At the DFT (PBEsol) level, LiVF4(100) surface (No. 65) (d_slab = 9.6 Å) shows a WF of 6.85 eV.

At the PBEsol+SOC level, Cu2Ru3O8 (No. 12) shows a density of states within about 0.4 eV of the Fermi energy of 0.625 states/eV per atom, a maximum site-projected spin moment of 1.030 μB and a largest magnitude of the atomic orbital moment μ_L of 0.053 μB.